Calculated properties

Ti4C3S (P6_3/mmc, hexagonal); r2SCAN meta-GGA; total magnetic moment per atom: 0.0 μ_B/atom
ordered Mg0.5Zn0.5S (P-4m2, tetragonal), donors: 5, acceptors: 5, bias: 0.3, share: 32; Kwant, on bands from HSE06's form (at 32% exact exchange) with spin-orbit coupling (remark: or more); zero-bias tunnelling resistance-area product R_0A: 5 log₁₀ of Ω cm²
Sc4Ir2Pt (R-3m, rhombohedral); r2SCAN meta-GGA; formation energy from the elements: -1.1 eV/atom
CdBe2Se3 (Cmc21), temperature: 300; r2SCAN+rVV10; largest principal value of the r2SCAN BTE lattice thermal conductivity tensor at room temperature: 12.10 W/(m K); r2SCAN-BTE orientationally averaged lattice thermal conductivity at room temperature in the isotopically pure limit: 11.55 W/(m K); τ_4ph⁻¹/τ_tot⁻¹ for heat-carrying modes (r2SCAN-BTE, T = 300 K): 8.9 %; Λ_50 at room temperature (phonon BTE, r2SCAN): 360.5 nm; a-axis lattice thermal conductivity at room temperature (r2SCAN, phonon BTE): 9.98 W/(m K); r2SCAN lattice thermal conductivity κ_L in the b direction at room temperature from the phonon Boltzmann equation: 11.21 W/(m K)
silver tantalate (AgTaO3) (Pm-3m, cubic); r2SCAN with the gap of HSE06, with independent particles; largest principal static electronic refractive index n(0): 2.26; oscillator energy in the single-oscillator model of refractive index dispersion: 7.5 eV
ordered GaSb0.5P0.5 (R3m, rhombohedral); HSE06 hybrid DFT (remark: without spin-orbit coupling); calculated band gap E_g: 0.1 eV
Cu2InBSe4 (I-4, tetragonal); r2SCAN meta-GGA; formation energy from the elements: -0.3 eV/atom
CdZnSi2P4 (I-4); r2SCAN, static, by perturbation theory; maximum static SHG coefficient for parallel polarizations: 76.87 pm/V; powder-averaged static SHG coefficient: 56.26 pm/V
Mg3NiO4 (Pm-3m, cubic); harmonic phonons in HSE06 (as a correction to r2SCAN's, with PBEsol+U's Born charges); HSE06 mean phonon frequency ⟨ω⟩: 382 cm⁻¹; vibrational zero-point energy (ZPE) with the HSE06 hybrid functional: 71.1 meV per atom; lowest phonon frequency at cell-doubling wavevectors (HSE06, negative if imaginary): 170 cm⁻¹; highest phonon wavenumber from the HSE06 hybrid functional: 660 cm⁻¹; per-axis RMS thermal displacement of O atoms at 0 K from HSE06: 0.0507 angstrom; ⟨F⟩_O (HSE06): 197 N/m
CuSbS (Pmn21); r2SCAN meta-GGA; volume per atom: 20 A^3/atom
TlBrF (Pm, monoclinic); perturbation theory (r2SCAN); electronic dielectric constant supplied to AMSET: 4.0
RbW2O6 (R3m), (11-20) surface; r2SCAN meta-GGA; surface energy σ: 0.7 J/m2